First-principles data

According to harmonic transition-state theory on RPBE//rev-vdW-DF2, splitting of Al(CH$_3$)Cl* into co-products AlCl* and CH$_3$* on the (0001) face of ruthenium (remark: no saddle was found on the path) has a log10(k$_f$/s⁻¹) at 200 °C of 9.9, a log10(k$_f$/s⁻¹) at 300 °C of 10.4, a log10(k$_f$/s⁻¹) at 400 °C of 10.8 and a log10 of the backward rate constant in site⁻¹ s⁻¹ at 300 °C and unit coverages of 9.3.

At the ωB97M-V//r²SCAN+rVV10 level, AlMe3 adsorbed on α-cristobalite SiO2(101) with 4.9 OCH3 per nm² (coverage 0.61 per nm², reacted: split into AlC2H6 (on O) and C2H6 (with CH3 from the surface, unbound), 1 Al-C bond opened) (remark: not checked against measurements; counts from the monomer, though the vapour can be largely dimers; other products may be lower) shows a reactive adsorption energy relative to the gas-phase molecule (negative = exothermic) of -3.28 eV.

At the r²SCAN+rVV10 level, the reaction HF(g) → F(surface) + 1/2 H2(g) on (010) face of orthorhombic NiSi (Pnma, b shortest), initially bare, with fluorine adsorbed at an areal density of 10.6 atoms nm⁻² (cell area 1.13 nm²) (remark: not checked against measurements; a rebuilt layer, which a real surface needn't reach; the starting surface has a lower form) shows an integral reaction energy at this coverage, averaged from zero coverage of -1.46 eV.

According to r²SCAN-D4//ωB97X-D3(BJ), the gas-phase dissociation SiHClBrI → SiClBrI + H (remark: not checked against measurements) has a BDE(0 K) of 3.49 eV.

At the ωB97M-V//ωB97X-D3(BJ) level, the gas-phase electron–SiCl$_3$(NCO) collision process yielding the SiCl$_2$(NCO)⁺ fragment ion, a neutral Cl atom and 2 free electrons (remark: not checked against measurements) shows a thermochemical onset at 0 K of 12.34 eV.

According to LAK + a wind-force scattering model, the jump of one host Cu atom into a neighboring Cu vacancy in CuAl (C2/m) (2.54 Å jump with fractional vector 0.26, 0, 0.24, from the 2a Cu site to the 4i Cu site whose nearest neighbor is Al at 2.38 Å, cell with β = 125°) (remark: the same calculation in r2SCAN missed its lab check) has an electromigration wind-force coefficient K, Z*$_{wind}$ × ρ, with j parallel to the jump vector (negative = force in the direction of electron flow) of -86 μΩ cm.

According to ωB97M-V/SMD//B3LYP-D4, the aqueous cleavage of the Ge-Ge bond of Ge(GeH3)(OH)2-GeH3 (a cluster model of germanium) by water (3 further explicit waters, in pure water, associative path) (remark: this method missed its lab check) has a product complex (PC) electronic energy relative to infinitely separated reactants of -35.4 kJ/mol.

According to r2SCAN, the P$_{O}$ defect in bixbyite In$_2$O$_3$ (net charge +1, off-centre P in the optimised geometry) has an interatomic distance between P and the 4th nearest of the indium atoms neighboring it or its starting position of 3.29 Å and a P–In stretching force constant for the 4th nearest In among the neighbors of P and of its initial site of 0.5 eV/Å².